PET-OMAD-S (machine-learned potential) predicts that a (100)-oriented ordered K0.4Na0.6Cl surface (I4/mmm, #139) (8.4 Å thick) has an E_surf of 0.25 J/m2.
DFT-PBE gives C substituting for P (next to 1 Al and 3 Ga) in Al2Ga4P3As3 (Cm) (1 in 9) a cell length a of 6.777 angstrom, a cell parameter along the b axis of 11.74 angstrom, a lattice constant c of 6.510 angstrom, an average bond length at the dopant site (4 nearest neighbors) of 2.047 angstrom and a volume change per atom of -2.843 %.
DFT-PBEsol gives a film with its surfaces parallel to the (100) planes of ordered NiGe0.5Si0.5 (~9 Å thick, outermost Ge replaced by V) a nearest-neighbor distance averaged over all atoms of 2.318 angstrom, a thickness d from the bottommost to the topmost atom of 7.642 angstrom and a nearest-neighbor distance between a substituted site and the rest of the film of 2.425 angstrom.
DFT-PBEsol gives NbSi2C3 (P3m1, #156) a N(E) within ~0.2 eV of EF of 0.496 states/eV per atom, a C11 of 393.1 GPa, a C12 of 120.7 GPa, a C13 of 104.5 GPa, a C33 of 427.6 GPa and a C44 of -3.34 GPa.
GFN1-xTB (tight binding) predicts that a neutral S-on-Mo antisite in TiMoS2Se2 (P-6m2, #187) (24 atoms per supercell) has a N(E) within ~0.4 eV of EF of 0.737 states/eV per atom.
r2SCAN+D3(BJ) gives MoSe2 (molybdenum selenide) (P21/m, #11) a mean layer spacing of 6.430 angstrom.
DFT-PBE gives a Pt dopant on a Ni site (next to 2 Au, 6 In and 2 Ni) in Ni-Au-In compound NiAuIn2 (C2/m, #12) (x_Pt = 16.7%) a N(E) within ~0.4 eV of EF of 0.394 states/eV per atom.
HSEsol gives an I dopant on a Se site (site 2 of 3) in a sheet of W2Mo2S5Se3 (x_I = 16.7%) (remark: doubtful) a theoretical widest gap in the density of states around EF of 1.119 eV.
DFT-PBE predicts that the (110) surface of MoB4 (molybdenum boride) (Immm, #71) (7.6 Å thick) has an electron work function of 5.01 eV.
DFT-PBEsol predicts that the (11-20) surface of RuIr (R-3m) (8.0 Å film) has a nearest-neighbor distance averaged over all atoms of 2.566 angstrom, a film thickness (nucleus to nucleus) of 6.476 angstrom and a minimum nearest-neighbour distance of 2.536 angstrom.
WC gives ordered Sr0.5Ca0.5 (P4/mmm, #123) a N(E) within ~0.4 eV of EF of 1.258 states/eV per atom.
HSE06@PBE predicts that a two-dimensional crystal of delta-GaSe (2-layer stack) has an ionization potential of 5.85 eV. Measurements on GaSe (phase not stated) find an ionisation energy of 5.4 eV.
rVV10 predicts that PbGeBr2I2 (P2/m, #10) has a Hill shear modulus of 9.09 GPa, a VRH Young's modulus of 23.54 GPa and a Poisson's ratio (Voigt–Reuss–Hill average) of 0.296.
DFT-r2SCAN predicts that the (110) surface of CrTaO4 (chromium tantalum oxide) (I41md, #109) (7.0 Å thick) has an ionization potential of 6.83 eV.
HSE06@PBE predicts that the (11-20) surface of TlBiSeTe (R3m) (6.6 Å film) has a theoretical bandgap energy of 0.61 eV.
r2SCAN+rVV10 predicts that NbWS2Se2 (P-6m2, #187) (remark: doubtful: it includes the strain energy of another functional's geometry) has an E_f of -0.91 eV atom⁻¹.